Q: What does collision-limit rate theory on ωB97M-V//ωB97X-D3(BJ) give for the gas-phase ligand exchange AlH(CH3)2 + AlH(CH3)2 → AlH2(CH3) + Al(CH3)3 (remark: not checked against measurements; no saddle was found, and the real rate may be far lower; the pair may be trapped as a complex)?
A: The log10 of an upper bound on the high-pressure-limit rate coefficient in cm³ molecule⁻¹ s⁻¹ at 100 °C is -10.2, the log10 of an upper bound on the high-pressure-limit rate coefficient in cm³ molecule⁻¹ s⁻¹ at 200 °C is -10.1, the log10 of an upper bound on the high-pressure-limit rate coefficient in cm³ molecule⁻¹ s⁻¹ at 300 °C is -10.1 and the log10 of an upper bound on the high-pressure-limit rate coefficient in cm³ molecule⁻¹ s⁻¹ at 400 °C is -10.0.